Computed values

Formula  Case  Theory  Remark  Minimum eigenvalue of the total (electronic + ionic) dielectric tensor  Middle eigenvalue of the static dielectric tensor  Maximum principal static relative permittivity
perovskite SrTiO3/CaHfO3 (111) superlattice  1 and 1 cation planes in turn, stress-free, space group Pc, pseudocubic axes a ≤ b ≤ c, single domain at 0 K and fixed strain  GGA-PBEsol  the same calculation in r2SCAN+rVV10 missed its lab check; the cell is polar, so this may be a frozen ferroelectric's response; omits the quantum motion that keeps real SrTiO3 non-polar  48.0  53.1  57.1
rutile TiO2 codoped with 1 Al_Ti and 1 F_O per 8 f.u.  lowest-energy configuration found, (110) film epitaxially strained to MoO2, space group P1, ideal rutile axes with a ≤ b, single domain at 0 K and constant strain  LDA  the same calculation in r2SCAN+rVV10 missed its lab check; the cell is polar, so this may be a frozen ferroelectric's response; undoped rutile TiO2 comes out much too soft  44.0  46.5  79.6
rutile-structured TiO2 with 2 gallium substituted for titanium and 2 interstitially incorporated hydrogen per 8 formula units  lowest-energy configuration found, relaxed to zero stress, space group P1, ideal rutile axes with a ≤ b, single domain at 0 K and constant strain  LDA  the same calculation in r2SCAN+rVV10 missed its lab check; undoped rutile TiO2 comes out much too soft  49.7  57.8  85.9
perovskite SrTiO3 with 4 Ca for Sr in 8 formula units  one quasi-random cell, (001) film clamped to the lattice of SrMoO3, space group Pm, pseudocubic axes a ≤ b, single domain at 0 K and fixed strain  LDA  the same calculation in r2SCAN+rVV10 missed its lab check; the perovskite cell's tilts and polarity may come from its cation order; for one orientation of the dopants; the cell is polar, so this may be a frozen ferroelectric's response; omits the quantum motion that keeps real SrTiO3 non-polar  28.7  52.1  76.8